First-principles data

Within r2SCAN+rVV10, a polar o-phase (Pca21) Hf$_{0.5}$Zr$_{0.5}$O$_2$ (001) film with 6 layers of metal ions and vacuum on both sides (polar axis c, Hf and Zr in alternate planes, 1×2 cell, with 2 × (OH⁻ added on the positive face and H⁺ added on the negative face), doped with 1 N for O and 1 F for O per 53 Å² cell, dopants in the outermost cation layer at the polarization's positive face) (remark: not checked against measurements; includes a lasting rearrangement of the host) is found to have a mean change on doping in the bond vectors of cation layer 1 (counted from the polarization's positive face) of 0.07 Å, a mean change on doping in the bond vectors of cation layer 2 (counted from the polarization's positive face) of 0.03 Å, a mean change on doping in the bond vectors of cation layer 3 (counted from the polarization's positive face) of 0.01 Å, a mean change on doping in the bond vectors of cation layer 4 (counted from the polarization's positive face) of 0.01 Å, a mean change on doping in the bond vectors of cation layer 5 (counted from the polarization's positive face) of 0.00 Å and a mean change on doping in the bond vectors of cation layer 6 (counted from the polarization's positive face) of 0.00 Å.
a free-standing (010) film of 6 cation layers cut from polar orthorhombic (Pca21) Hf0.5Zr0.5O2 (polar axis c, Hf and Zr in alternate planes, 2×1 cell, bare, doped with 2 La for Hf and 1 O vacancy per 53 Å² cell, dopants in the middle layers) was studied in r2SCAN+rVV10 (remark: not checked against measurements; the doped film is only metastable), where its mean change on doping in the bond vectors of cation layer 1 (counted from the surface, mean of both faces) equals 0.08 Å, its mean change on doping in the bond vectors of cation layer 2 (counted from the surface, mean of both faces) equals 0.25 Å and its mean change on doping in the bond vectors of cation layer 3 (counted from the surface, mean of both faces) equals 0.39 Å.
a free-standing (101) film of 6 cation layers cut from tetragonal (P42/nmc) ZrO2 (indexed on a 3.6 × 3.6 × 5.2 Å cell, bare, doped with 1 Y for Zr and 1 interstitial H per 45 Å² cell, dopants in the outermost cation layer) was studied in r2SCAN+rVV10 (remark: not checked against measurements), where its mean change on doping in the bond vectors of cation layer 1 (counted from the face near the dopants) equals 0.22 Å, its mean change on doping in the bond vectors of cation layer 2 (counted from the face near the dopants) equals 0.09 Å, its mean change on doping in the bond vectors of cation layer 3 (counted from the face near the dopants) equals 0.03 Å, its mean change on doping in the bond vectors of cation layer 4 (counted from the face near the dopants) equals 0.01 Å, its mean change on doping in the bond vectors of cation layer 5 (counted from the face near the dopants) equals 0.01 Å and its mean change on doping in the bond vectors of cation layer 6 (counted from the face near the dopants) equals 0.01 Å.